Computed values

crystal, space group, case, method, density of states within about 0.4 eV of the Fermi energy [states/eV per atom]
TaMo, P4/nmm, -, r²SCAN+rVV10, 0.684
UReB₃, P6₃/mmc, "lanthanum incorporated on the uranium sublattice (LaU), 1 in every 6 substituted", r²SCAN+SOC, 0.510